First-principles data

β-silicon nitride (P63/m), Zn_Si center, q = -2; HSE06 hybrid DFT (remark: its small supercell probably lowers the symmetry); Zn-N bond length (3 nearest N atoms): 1.93 Å; harmonic zinc–nitrogen stretch constant for the 3 closest nitrogen atoms: 9.2 eV/Å²; 4th shortest Zn–N interatomic distance: 1.94 Å; spring constant along the line from zinc to the 4th closest nitrogen atom: 8.6 eV/Å²
wurtzite InN (P63mc), Zn on In's site, charge -1; HSE06 hybrid DFT; Zn-N bond length (4 nearest N atoms): 2.10 Å; harmonic zinc–nitrogen stretch constant for the 4 closest nitrogen atoms: 2.9 eV/Å²
w-aluminum nitride, Zn_i center, neutral charge state; DFT (PBEsol); shortest Zn–N interatomic distance: 1.92 Å; bond-stretching force constant k between Zn and its nearest N neighbor: 10.3 eV/Å²; shortest Zn–Al interatomic distance: 2.23 Å; bond-stretching force constant k between Zn and its nearest Al neighbor: 11.2 eV/Å²; d(Zn–N) for the 2nd–3rd nearest N atoms: 2.32 Å; Zn–N stretching force constant for the 2nd to 3rd nearest N atoms: 0.8 eV/Å²